Within DFT (r2SCAN), W substituting for Si at the (211) twin boundary in C11b WSi₂ (antisite on the Si sublattice, 1.2 Å from the boundary plane, areal density 1/0.85 nm⁻²) (remark: not checked against measurements) is found to have a segregation energy from a substitutional site in bulk WSi2 (negative if bound) of -1.81 eV.